Simulation summary

DFT-PBEsol predicts that the (001) surface of CoPt2Al2 [I4/mmm] (no spin) has an electron work function of 5.5 eV.
DFT-HSE06 predicts that Ba32OTe31 [R3m] has a calculated band gap of 2.4 eV.